Computed values

compound, symmetry, system, functional, remark, result
orthorhombic HgMg2O4Zn, Amm2, "(010) facet, film thickness 12.0 Å", GGA-PBE, -, ionization potential 5.53 eV
trigonal Ag2Au, P-3m1, "(0001) facet, film thickness 7.2 Å", EAM (force field), -, surface energy 0.78 J m⁻²
rock-salt TiN, Fm-3m, "S substituting for N, 1 in 16", LDA, doubtful: it includes the strain energy of another functional's geometry, substitutional energy 3.36 eV
tetragonal Ba2O6SnZr, P4/mmm, "point defect Hf_Zr, substitution level 1/4", GGA-PBE, -, unit-cell edge length a 4.219 Å; cell parameter along the c axis 8.369 Å; ⟨d⟩ from the doped site to its 6 NNs 2.097 Å; relative change in volume per atom -0.327 %
rhombohedral Al2BiGa5O12, R3, -, SevenNet-l3i5 (machine-learned potential), doubtful: the cell and its end members may not have kept one structure, ΔE_mix vs. R3 Bi3AlO6 and R3 Ga3AlO6 56.24 meV atom⁻¹
orthorhombic Fe2NiPt, Pmmm, -, WC, -, magnetic moment 1.58 μB per atom
tetragonal Co2FeMn, P4/mmm, -, GGA-PBEsol, -, unit-cell edge length a 3.993 Å; cell parameter along the c axis 2.814 Å; ρ_calc 8.464 g/cc; average nearest-neighbor distance ⟨dNN⟩ 2.442 Å; mean interatomic distance between iron and its 8 nearest neighbouring atoms 2.442 Å; mean interatomic distance between cobalt and its 8 nearest neighbouring atoms 2.442 Å
TiNbO4, I-4m2, "(100) surface, 3.9 Å film", GGA-PBE, -, surface energy 0.49 J m⁻²
Ta2Cr3NbC6, Pmmm, -, PET-OMat-S (machine-learned potential), -, V/N 10.3 Å3/atom
N4Si3, -, "slab cut parallel to the (0001) plane, thickness of about 7 Å, with substitution of the outermost N by As", LDA, -, ionization potential 5.52 eV
trigonal AlGaN2, P3m1, "point defect V_Ga⁰, periodic cell with 36 atoms", GGA-PBEsol, -, mean outward NN displacement Δr around the defect 0.168 Å; maximum displacement of a host atom from its unrelaxed position 0.196 Å
monoclinic Mo3Ni2, C2/m, -, LAK, -, density of states within about 0.4 eV of the Fermi energy 0.601 states/eV per atom
monoclinic CdMg3O4, C2/m, -, GGA-PBEsol, doubtful: it includes the strain energy of another functional's geometry, heat of formation -2.40 eV/atom
trigonal Al3O6Sc, P-3m1, "(10-10) facet, film thickness 10.9 Å", HSE, -, calculated band gap Eg 4.65 eV
Cu2SO4, Fddd, "sheet, 2 layers", r²SCAN+D3(BJ), -, ionization potential 5.21 eV
hexagonal NbS4W, P-6m2, "point defect Sb_W, substitution level 1/4", rev-vdW-DF2, doubtful, density of states within about 0.4 eV of the Fermi energy 0.481 states/eV per atom
c-Si, -, "(111) facet, H-passivated thin film, t = 15.7 Å", GGA-PBEsol, -, EA 3.92 eV
orthorhombic S3SnSr, Pnma, "point defect V_S⁰ (next to 2 Sn), periodic cell with 40 atoms", r²SCAN, -, calculated largest Eg near the Fermi energy 1.054 eV; calculated ε(lowest unoccupied) − ε(highest occupied) 1.054 eV
Cd2SSe, P3m1, "(11-20) surface, 8.6 Å film", revTPSS, doubtful: it includes the strain energy of another functional's geometry, surface energy 0.26 J m⁻²
tetragonal CoCu2, I4/mmm, "(110) facet, film thickness 3.5 Å", GGA-PBEsol, -, magnetic moment 0.60 μB per atom
GeSi9, R3m, "neutral Si vacancy (site 6 of 9), 40-atom cell, Si-rich", r²SCAN, doubtful: it includes the strain energy of another functional's geometry, E_form 3.81 eV
trigonal Al5GaSb6, P3m1, "point defect Al_Sb⁰ (site 1 of 6), relative to the pure elements, supercell of 48 atoms", PET-OMat-S+D3(BJ) (machine-learned potential), -, E_form 2.35 eV
tetragonal Cu2O2Sr, I41/amd, -, GGA-PBEsol, -, heat of formation -1.42 eV/atom
orthorhombic AsAuCu2S2Se2, Cmm2, -, GGA-PBE, -, V/N 21.8 Å3/atom